Simulation summary

La2Ni3AgSn4 (P-4m2); r2SCAN meta-GGA; modulus of rigidity (G): 35.8 GPa; elastic modulus (E): 95.6 GPa; negative ratio of transverse to axial strain: 0.33; D_calc: 8.11 g cm⁻³; bulk modulus under hydrostatic loading: 95.7 GPa; elastic anisotropy index Aᵁ: 0.27
MnNiZnGa (F-43m, #216); r2SCAN meta-GGA; modulus of rigidity (G): 32.4 GPa; elastic modulus (E): 90.0 GPa; negative ratio of transverse to axial strain: 0.39; D_calc: 7.98 g cm⁻³; bulk modulus under hydrostatic loading: 133 GPa; elastic anisotropy index Aᵁ: 47
Ta2ZnAl3 (P63/mmc); r2SCAN meta-GGA; modulus of rigidity (G): 116 GPa; elastic modulus (E): 282 GPa; negative ratio of transverse to axial strain: 0.22; D_calc: 9.26 g cm⁻³; bulk modulus under hydrostatic loading: 165 GPa; elastic anisotropy index Aᵁ: 0.01
Ca2Sb2S5 (P21/c, #14); r²SCAN+rVV10; modulus of rigidity (G): 21.5 GPa; elastic modulus (E): 54.4 GPa; negative ratio of transverse to axial strain: 0.26; D_calc: 3.56 g cm⁻³; bulk modulus under hydrostatic loading: 38.0 GPa; elastic anisotropy index Aᵁ: 0.79 [experiment: density 3.52 g/cm³ (X-ray density, X-ray diffraction)]
Bi24V2O41 (P222, #16); r2SCAN meta-GGA; modulus of rigidity (G): 28.3 GPa; elastic modulus (E): 72.7 GPa; negative ratio of transverse to axial strain: 0.29; D_calc: 8.81 g cm⁻³; bulk modulus under hydrostatic loading: 56.2 GPa; elastic anisotropy index Aᵁ: 0.56
MnCoAl2 (P4/mmm, #123); r2SCAN meta-GGA; modulus of rigidity (G): 100 GPa; elastic modulus (E): 235 GPa; negative ratio of transverse to axial strain: 0.17; D_calc: 5.62 g cm⁻³; bulk modulus under hydrostatic loading: 119 GPa; elastic anisotropy index Aᵁ: 1.2
LaMg5Sb4 (P-3m1, #164); r²SCAN+rVV10; modulus of rigidity (G): 20.5 GPa; elastic modulus (E): 54.0 GPa; negative ratio of transverse to axial strain: 0.32; D_calc: 4.53 g cm⁻³; bulk modulus under hydrostatic loading: 49.7 GPa; elastic anisotropy index Aᵁ: 0.23
TaCo3In2 (P4/mmm, #123); r2SCAN meta-GGA; modulus of rigidity (G): 77.0 GPa; elastic modulus (E): 198 GPa; negative ratio of transverse to axial strain: 0.28; D_calc: 10.9 g cm⁻³; bulk modulus under hydrostatic loading: 151 GPa; elastic anisotropy index Aᵁ: 0.21
Ca12Bi4PN3 (Im-3m); r²SCAN+rVV10; modulus of rigidity (G): 45.6 GPa; elastic modulus (E): 107 GPa; negative ratio of transverse to axial strain: 0.17; D_calc: 4.64 g cm⁻³; bulk modulus under hydrostatic loading: 54.7 GPa; elastic anisotropy index Aᵁ: 0.05
Na5AmO6 (C2/m); r2SCAN meta-GGA; modulus of rigidity (G): 40.4 GPa; elastic modulus (E): 99.2 GPa; negative ratio of transverse to axial strain: 0.23; D_calc: 4.98 g cm⁻³; bulk modulus under hydrostatic loading: 60.3 GPa; elastic anisotropy index Aᵁ: 0.22
ScZn2 (Imma); r2SCAN meta-GGA; modulus of rigidity (G): 54.7 GPa; elastic modulus (E): 136 GPa; negative ratio of transverse to axial strain: 0.24; D_calc: 5.68 g cm⁻³; bulk modulus under hydrostatic loading: 86.0 GPa; elastic anisotropy index Aᵁ: 0.34
TiNb2C2 (C2/c, #15); r2SCAN meta-GGA; modulus of rigidity (G): 99.8 GPa; elastic modulus (E): 259 GPa; negative ratio of transverse to axial strain: 0.30; D_calc: 6.64 g cm⁻³; bulk modulus under hydrostatic loading: 210 GPa; elastic anisotropy index Aᵁ: 0.82
Rb2PuCl5 (Pnma, #62); r²SCAN+rVV10; modulus of rigidity (G): 12.0 GPa; elastic modulus (E): 30.5 GPa; negative ratio of transverse to axial strain: 0.27; D_calc: 4.24 g cm⁻³; bulk modulus under hydrostatic loading: 21.4 GPa; elastic anisotropy index Aᵁ: 0.63
SiO2 (silicon dioxide) (Cc, #9); r2SCAN meta-GGA; modulus of rigidity (G): 24.0 GPa; elastic modulus (E): 52.3 GPa; negative ratio of transverse to axial strain: 0.09; D_calc: 2.22 g cm⁻³; bulk modulus under hydrostatic loading: 18.7 GPa; elastic anisotropy index Aᵁ: 2.1 [experiment: density 2.27 g/cm³ (tridymite (monoclinic)); SiO2 (amorphous): Young's modulus 69 GPa (298 K); SiO2 (amorphous, fused quartz): bulk modulus 36.5 GPa (approximate); SiO2 (amorphous, vitreous silica): shear modulus 31.3 GPa; SiO2 (amorphous, vitreous): Poisson's ratio 0.17 (298 K)]
BaPdTe (P-6m2); r²SCAN+rVV10; modulus of rigidity (G): 28.4 GPa; elastic modulus (E): 73.2 GPa; negative ratio of transverse to axial strain: 0.29; D_calc: 7.12 g cm⁻³; bulk modulus under hydrostatic loading: 55.3 GPa; elastic anisotropy index Aᵁ: 0.20
KAu3Sn3 (Pmmn, #59); r2SCAN meta-GGA; modulus of rigidity (G): 20.8 GPa; elastic modulus (E): 56.1 GPa; negative ratio of transverse to axial strain: 0.34; D_calc: 9.61 g cm⁻³; bulk modulus under hydrostatic loading: 59.2 GPa; elastic anisotropy index Aᵁ: 0.54